{"formula": "uncovered (110) face of tungsten", "case": "Al atom (bonded to O and 2 C, and to 2 W of the surface) of intact adsorbed AlMe2(OiPr), coverage 0.88 per nm²", "xc": "PBEsol ΔSCF on r2SCAN+rVV10 geometries", "remark": "its lab check passed, but had no case like this; its calibration, in a metal, may not carry over; at best metastable, as a reacted form is lower", "core-level Al 2p3/2 binding energy (from the Fermi level, calibrated to one measured line) [eV]": 72.71}
{"formula": "AlN(0001) slab with three F adatoms per four first-layer Al atoms", "case": "surface Al atom (bonded to 3 N, and to C of the adsorbate; 1.6 Å below the adsorbate-free surface's top heavy atom) beside reacted GaMe3 (split into C2H6Ga (on Al and F) and CH3 (on Al)), coverage 1.00 per nm²", "xc": "r2SCAN ΔSCF on r2SCAN+rVV10 geometries", "remark": "its lab check passed, but had no case like this; the slab has an unscreened polarization field; the slab's own field lowers the top's lines by roughly 0.55 eV against the substrate's; its calibration, in a metal, may not carry over; other products may be lower", "core-level Al 2p3/2 binding energy (from the vacuum level of the adsorbate-free surface, calibrated to one measured line) [eV]": 79.12}
{"formula": "H-terminated Ge(100)-(2×1) (one H per dimer atom)", "case": "Al atom (in C4H10AlO; bonded to O and C, and to Ge of the surface) of the adsorbed product of the step Ge-H* + AlMe2(OiPr) → Ge-AlMe(OiPr)* + CH4, coverage 0.78 per nm²", "xc": "r2SCAN ΔSCF on r2SCAN+rVV10 geometries", "remark": "its lab check passed, but had no case like this; its calibration, in a metal, may not carry over; the product may have lower forms", "core-level Al 2p3/2 binding energy (from the vacuum level of the adsorbate-free surface, calibrated to one measured line) [eV]": 78.13}
{"formula": "clean α-Al2O3(0001) surface", "case": "surface Al atom (bonded to 3 O, and to O of the adsorbate; 0.3 Å above the adsorbate-free surface's top heavy atom) beside intact adsorbed WOCl4, coverage 0.73 per nm²", "xc": "r2SCAN ΔSCF on r2SCAN+rVV10 geometries", "remark": "its lab check passed, but had no case like this; partly dissociated, with a bond stretched by over 18%; its calibration, in a metal, may not carry over; at best metastable, as a reacted form is lower; a bond of the surface opens", "core-level Al 2p3/2 binding energy (from the vacuum level of the adsorbate-free surface, calibrated to one measured line) [eV]": 78.78}
{"formula": "(101)-oriented α-cristobalite SiO2 with surface concentrations of 2.4 × 10¹⁴ OSi(CH3)3/cm² and 2.4 × 10¹⁴ OH/cm²", "case": "Al atom (bonded to H and 2 C, and to O of the surface) of intact adsorbed AlHMe2, coverage 0.61 per nm²", "xc": "r2SCAN ΔSCF on r2SCAN+rVV10 geometries", "remark": "its lab check passed, but had no case like this; one of several forms of this termination; its calibration, in a metal, may not carry over", "core-level Al 2p3/2 binding energy (from the vacuum level of the adsorbate-free surface, calibrated to one measured line) [eV]": 77.53}